DFT results

PET-MAD-S 1.6 (machine-learned potential) predicts that V₄N₃ in R3̄m has a volume of 9.4 Å³/atom.

MS-B86bl predicts that IrCo₇ in Fm3̄m has a net magnetic moment of 1.69 μB/atom.

SevenNet-l3i5 (machine-learned potential) gives Ba₂La₂O₅ in P2₁/c a volume of 18.8 Å³/atom.

r2SCAN gives Na₅BiO₅ in C2/m a mean electron effective mass of 0.42 m_e.

PET-OMAD-S (machine-learned potential) gives Al5N3PSb in R3m (remark: without LO-TO splitting) a highest zone-center phonon frequency of 766 cm-1.

BLYP predicts that NaBaP in F-43m has a formation energy of -1.00 eV/atom.

PBEsol predicts that V₃Ru₂ in P4/mmm has a density of states within about 0.2 eV of the Fermi level of 1.116 states/eV per atom.

r2SCAN gives Ca₂PdAu₃In₂ in P3m1 (-1% biaxial strain in the (0001) plane) a volume of 21.6 Å³/atom.

MS-B86bl predicts that CePd₂Zn₃ in P6/mmm (remark: doubtful: it includes the strain energy of another functional's geometry) has a formation energy of -0.57 eV/atom.

rev-vdW-DF2 gives Sc₂Rh₄ZnGe in R3̄m a calculated band gap of 0.00 eV.

TASK predicts that zircon-type bismuth vanadate has a calculated band gap of 3.23 eV.

HSE06 gives V₃Al in Cmcm a volume of 13.5 Å³/atom.